| compound | space group | case | functional | remark | result |
|---|---|---|---|---|---|
| 3C-SiC (F-43m) at a substitutional Sb doping level of 4.5×10²⁰/cm³ (0.926% of Si sites) | - | non-SOC calculation, ordered array of neutral impurities, host at its undoped r2SCAN lattice constants | r2SCAN | not checked against measurements | ratio of free-electron concentration to dopant concentration 1 |
| unsupported 5-cation-layer (111) slab cleaved from ferroelectric o-ZrO<sub>2</sub> (Pca21) | - | [001] polar axis, 1 N per 46 Å² cell replacing O on the positive side, each paired with one H⁺ added to the negative side | r2SCAN on r2SCAN+rVV10 geometries | not checked against measurements; sensitive to the arrangement of H | vacuum-level shift on going from the negatively to the positively polarised face 0.41 eV |
| gas-phase reaction SiF2(OH)2 → SiF2(OH) + OH | - | - | a collision-limit estimate on CCSD(T)//PBE0-D3(BJ) | not checked against measurements | upper-limit estimate of log10(k<sub>∞</sub> / s⁻¹) at T = 200 °C -45.7; upper-limit estimate of log10(k<sub>∞</sub> / s⁻¹) at T = 300 °C -34.6; upper-limit estimate of log10(k<sub>∞</sub> / s⁻¹) at T = 400 °C -26.8 |
| Co(tmeda)Cl adsorbed on Co/Si-terminated CoSi(100) precovered with 15.4 Si per nm² | - | 1.56 nm² cell, tmeda: tetramethylethylenediamine | rev-vdW-DF2 | the surface itself rearranges; an adsorbed state may be short-lived; the layer is metastable | Bader net charge Q<sub>ads</sub> -0.40 e; ΔΦ<sub>ads</sub> -0.80 eV; highest harmonic wavenumber of the adsorbate 3059 1/cm |
| Cu | Fm-3m | substitutional Co impurity | RPBE + defect scattering theory | the functionals differ widely | Δρ<sub>0</sub>/c in the dilute limit 5.42 μΩ cm per at.% |
| (1,3-cyclohexadiene)(methylcyclopentadienyl)iridium adsorbed on bare Ir(111) | - | coverage 0.98 per nm², intact | r2SCAN+rVV10 | partly dissociated, with a bond stretched by over 18% | shortest bond from adsorbed Ir to substrate Ir 2.65 angstrom; shortest bond from adsorbate C to surface Ir 2.10 angstrom; shortest bond from adsorbate H to surface Ir 1.85 angstrom; largest change in iridium-carbon bond length on adsorption 1.199 angstrom; largest change in carbon-hydrogen bond length on adsorption 0.096 angstrom; maximum change in C–C bond length upon adsorption 0.069 angstrom |
| clean (010) surface of orthorhombic NiSi (Pnma, b < a and b < c) | - | reaction [C6H5N]H* + HfCl4 → [C6H5N]HfCl3* + HCl at a full inhibitor layer of aniline (bound by aniline → C6H6N* + H*; 2.7 per nm²), 1.13 nm² periodic slab model | rev-vdW-DF2//r2SCAN+rVV10 | not checked against measurements; other bonds change too; the slab has a lower form | reaction energy between isolated reactants and isolated products 0.11 eV |
| a-InGaZnO (In:Ga:Zn = 3:2:1) | - | O atom (of a hydroxyl; neighbours Ga at 2.02 Å (which has 5 O), Zn at 2.19 Å (5 O), In at 2.34 Å (4 O); H at 0.973 Å; 0.97 Å from the defect) at interstitial H (charge -1; as a hydroxyl; nearest metals Zn at 2.6 Å, Ga at 2.6 Å, In at 2.8 Å, Ga at 2.9 Å and Zn at 3.3 Å) | r2SCAN | such values missed their lab check; a learned potential made the glass; metals trap two of the electrons, and in HSE06 such forms are almost never as stable as charge +1; includes a lasting rearrangement of the glass | ¹⁷O C_Q -6.20 MHz; EFG asymmetry parameter η 0.15 |
| gas-phase reaction Mo(OiPr)4 → MoH(OiPr)3 + Me2CO | - | - | transition-state theory on r2SCAN-D4//PBE0-D3(BJ) | not checked against measurements; the saddle lies below the separated products; a ground state's spin is unsure | log10 k∞ (s⁻¹) at 200 °C 1.1; log10 k∞ (s⁻¹) at 300 °C 3.2; log10 k∞ (s⁻¹) at 400 °C 4.8 |
| α-cristobalite SiO2(101) with 4.9 single silanols per nm² | - | etch step (*O)3Si(OCH3) + HF(g) → (*O)3SiF + CH3OH(g) (HF replacing OCH3), 1.63 nm² cell | r2SCAN+rVV10 | charges from the smooth valence density | Bader charge of the reacting Si atom at the transition state 3.24 e; Bader charge of the reacting O atom at the transition state -1.36 e; Bader charge of the reacting F atom at the transition state -0.82 e; Bader charge of the reacting H atom at the transition state 0.72 e |
| indium gallium oxide (amorphous, 1 In per 1 Ga) | - | Ga atom (bonded to 5 O at 1.85 to 2.01 Å), pristine structure from quench run 2 | r2SCAN | such values missed their lab check; a learned potential made the glass | quadrupole interaction constant C_Q of the ⁷¹Ga nucleus -16.1 MHz; EFG asymmetry parameter η 0.79 |
| m-HfO<sub>2</sub> | - | Cu on the Hf site, q = -2, S = 1/2, approximately C1 symmetry | PBEsol on HSE06 geometries | - | net unpaired spin on all copper atoms combined 0.60 electrons; net unpaired spin on all hafnium atoms combined 0.02 electrons; net unpaired spin on all oxygen atoms combined 0.38 electrons |